DFT results

formula  symmetry  case  theory  remark  result
diamond cubic Si  Fd-3m  S on Si's site next to Sn on Si's site, net spin 0 μB at charge +2 and 1 μB at charge +1  HSE  such barriers missed their lab check, and real ones can be far lower  classical h⁺ capture barrier (CCD curve crossing, q_initial = +1) 2.04 eV
monoclinic HfO2  -  substitutional Br impurity at the O site (Br_O), O site type: 3 × Hf at mean 2.08 Å, spin polarization 1 μB at q = +4 and 0 μB at q = +3  HISS  it has rearranged away from the named sites; one charge is never the lowest (negative U); the host also self-traps holes; such barriers missed their lab check, and real ones can be far lower  classical h⁺ capture barrier (CCD curve crossing, q_initial = +3) 0.11 eV; hole capture barrier from Marcus theory (initial charge state +3) 0.11 eV
InGaZnO4  P2/m  substitutional N impurity at the O site (N_O), cation-ordered structure, O site coordinated by 2 Ga + 2 Zn, average distance 1.99 Å, total magnetic moment 1 μB for q = +2 and 2 μB for q = +1, metastable configuration for q = +1  HSE  one charge is never the lowest (negative U); one charge would lose its carrier to a band; from an extrapolated curve; such barriers missed their lab check, and real ones can be far lower  classical activation energy for electron capture at charge +2, from the CC diagram 0.25 eV; non-radiative electron-capture barrier by Marcus theory, starting from charge state +2 0.26 eV; classical h⁺ capture barrier (CCD curve crossing, q_initial = +1) 0.97 eV; hole capture barrier from Marcus theory (initial charge state +1) 1.31 eV
zinc-blende SiGe  F-43m  W on Si's site, an ordered alloy, net spin 2 μB at charge 0 and 1 μB at charge -1  HISS  the same atoms are lower as another defect; the spin is unsure; such barriers missed their lab check, and real ones can be far lower  classical activation energy for electron capture at charge 0, from the CC diagram 0.01 eV; non-radiative electron-capture barrier by Marcus theory, starting from charge state 0 0.01 eV
α-quartz SiO2  -  C at an interstitial site (C_i), spin magnetic moments of 1 and 0 μB in charge states +1 and 0, respectively  r²SCAN  one charge is never the lowest (negative U); the same atoms are lower as another defect; such barriers missed their lab check, and real ones can be far lower  classical h⁺ capture barrier (CCD curve crossing, q_initial = 0) 0.14 eV; hole capture barrier from Marcus theory (initial charge state 0) 0.08 eV
wurtzite AlN  -  substitutional Ge impurity at the N site (Ge_N), spin magnetic moments of 2 and 1 μB in charge states +1 and 0, respectively  r²SCAN  from an extrapolated curve; such barriers missed their lab check, and real ones can be far lower  classical activation energy for electron capture at charge +1, from the CC diagram 1.96 eV; classical h⁺ capture barrier (CCD curve crossing, q_initial = 0) 0.53 eV
4H-SiC  P63mc  vacancy of C next to a vacancy of C, on the hexagonal site of C and the quasi-cubic site of C, net spin 0 μB at charge +2 and 1 μB at charge +1  r²SCAN  from an extrapolated curve; such barriers missed their lab check, and real ones can be far lower  classical activation energy for electron capture at charge +2, from the CC diagram 0.76 eV
wurtzite GaN  -  complex of a substitutional In impurity at the Ga site and a vacancy on the N sublattice (In_Ga–V_N), spin magnetic moments of 1 and 0 μB in charge states +2 and +1, respectively  HSE  such barriers missed their lab check, and real ones can be far lower  classical activation energy for electron capture at charge +2, from the CC diagram 1.52 eV; non-radiative electron-capture barrier by Marcus theory, starting from charge state +2 1.95 eV; classical h⁺ capture barrier (CCD curve crossing, q_initial = +1) 0.14 eV; hole capture barrier from Marcus theory (initial charge state +1) 0.14 eV
diamond-cubic Ge  -  substitutional Rh atom (Rh_Ge), spin magnetic moments of 0 and 1 μB in charge states +1 and 0, respectively  HISS  the carrier changes its orbital on the way; from an extrapolated curve; such barriers missed their lab check, and real ones can be far lower  classical activation energy for electron capture at charge +1, from the CC diagram 0.62 eV; classical h⁺ capture barrier (CCD curve crossing, q_initial = 0) 0.07 eV
hexagonal La2O3  -  substitutional Zn impurity at the La site (Zn_La), spin magnetic moments of 1 and 0 μB in charge states -2 and -3, respectively  HISS  one charge is never the lowest (negative U); such barriers missed their lab check, and real ones can be far lower  classical activation energy for electron capture at charge -2, from the CC diagram 0.06 eV; non-radiative electron-capture barrier by Marcus theory, starting from charge state -2 0.07 eV
beta-Si3N4  -  substitutional Nb impurity at the Si site (Nb_Si), spin magnetic moments of 2 and 1 μB in charge states -1 and -2, respectively  HSE  such barriers missed their lab check, and real ones can be far lower  classical activation energy for electron capture at charge -1, from the CC diagram 0.02 eV; non-radiative electron-capture barrier by Marcus theory, starting from charge state -1 0.04 eV
c-In2O3  -  substitutional Ni impurity at the In site (Ni_In), In site type: 6 × O at mean 2.18 Å, spin polarization 0 μB at q = +1 and 1 μB at q = 0  r²SCAN  the host also self-traps holes; such barriers missed their lab check, and real ones can be far lower  classical h⁺ capture barrier (CCD curve crossing, q_initial = 0) 0.00 eV; hole capture barrier from Marcus theory (initial charge state 0) 0.00 eV